First-principles data

Ga8Te5SeS2 (space group Pm) by rev-vdW-DF2 => enthalpy of mixing ΔH_mix from the Pm end members Ga8Te5Se3 and Ga8Te5S3 1.453 meV atom⁻¹
hexagonal CsVCl3, (11-20) slab, t_film = 10.8 Å by PBEsol+DMFT (remark: not the ground state) => largest long-lived d-shell local moment in the paramagnetic state 2.953 Bohr magnetons, maximum instantaneous local moment of a d shell 3.029 Bohr magnetons
IrAl3 (space group P6_3/mmc), (0001) slab, t_film = 3.9 Å by PET-OMat-S (machine-learned potential) => γ_surf 1.48 J/m²
GaAl2BP4 (space group P3m1), (11-20) slab, t_film = 7.4 Å by PBEsol => theoretical energy band gap 1.38 eV
HfZrSi2 (space group Pmc21) by optB88-vdW (remark: doubtful: it includes the strain energy of another functional's geometry) => enthalpy of mixing ΔH_mix from the Pnma end members HfSi and ZrSi 0.816 meV atom⁻¹
BaPdP (space group P-6m2) by HLE17 (remark: doubtful) => density of electronic states g(E) within roughly 0.4 eV on either side of the Fermi level 0.613 states/eV per atom
rock-salt ScS (space group Fm-3m), substitutional Pd impurity at the Sc site (PdSc), 1 out of 16 by PBEsol (remark: doubtful) => substitution energy 2.27 eV
CaTlTeI, substitutional Se impurity at the I site (SeI) in a sheet, 1 out of 9 by HSE06 => theoretical largest spacing between adjacent energy levels near the Fermi level 1.998 eV, theoretical energy of the lowest unoccupied state relative to the highest occupied state 0.879 eV, net magnetic moment of the simulation cell (spin only) 1 Bohr magnetons, highest spin moment of any atom 0.593 Bohr magnetons
CoNiCuAl2 (space group P3m1), (11-20) slab, t_film = 3.9 Å by r²SCAN => density of electronic states g(E) within roughly 0.2 eV on either side of the Fermi level 0.669 states/eV per atom
Sc3AsTe (space group P2_1/m), (010) slab, t_film = 7.9 Å by r²SCAN => γ_surf 1.22 J/m²
1T-TaS2, two-dimensional crystal, 1 layer thick by rev-vdW-DF2 => cleavage energy 0.42 J/m²
BaMgAuSiGe (space group C222_1) by OFR2 => density of electronic states g(E) within roughly 0.4 eV on either side of the Fermi level 0.285 states/eV per atom
NiAl2 (space group C2/m) by r²SCAN => V/N 13.2 Å^3/atom
RhCo2 (space group Fd-3m), neutral Co vacancy (VCo), 24 atoms/cell by PBEsol => density of electronic states g(E) within roughly 0.4 eV on either side of the Fermi level 1.146 states/eV per atom, spin polarisation near the Fermi level -58.44 %, net magnetic moment of the simulation cell (spin only) 35.27 Bohr magnetons, highest spin moment of any atom 1.940 Bohr magnetons
La3TiAlS7 (space group P63) by HSE06 => E_form -2.09 eV per atom
MgCu2SbS4 (space group I-42m), Au substituting for Cu, 1 in 8 by OFR2 (remark: doubtful: it includes the strain energy of another functional's geometry) => substitution energy 0.70 eV
purple plague (AuAl2) (space group Fm-3m), substitutional Sn impurity at the Au site (SnAu), 12.5% Sn doping by HSE06 => density of electronic states g(E) within roughly 0.4 eV on either side of the Fermi level 0.203 states/eV per atom
Sr4Ag3AuBi4 (space group P-43m) by r²SCAN => crystallographic density Dx 7.742 g/cm³, average nearest-neighbor distance ⟨dNN⟩ 3.080 Å, lattice constant a 7.154 Å, average distance from Au to its 8 nearest neighbors 3.088 Å, average distance from Ag to its 8 nearest neighbors 3.101 Å
ramsdellite TiO2, substitutional Pt impurity at the Ti site (PtTi), 1 out of 8 by LDA (remark: doubtful: it includes the strain energy of another functional's geometry) => substitution energy 8.22 eV
ThSi2 (space group P6/mmm), (11-20) slab, t_film = 12.3 Å by PBEsol => γ_surf 1.16 J/m²
V3Se (space group Pm-3n) by AM05 => density of electronic states g(E) within roughly 0.4 eV on either side of the Fermi level 0.600 states/eV per atom
Pb5STe4 (space group C2/m) by r2SCAN+rVV10 => V/N 32.4 Å^3/atom
HfZr2Se3Te3 (space group P3m1), neutral Te vacancy (VTe) (site 2 of 3), 36 atoms/cell by r2SCAN+D3(BJ) => mean outward NN displacement Δr around the defect 0.011 Å, largest atomic shift in the host crystal 0.028 Å
ThSi2-type YSi2, substitutional Pd impurity at the Si site (PdSi), 1 out of 20 by r²SCAN => substitution energy -2.80 eV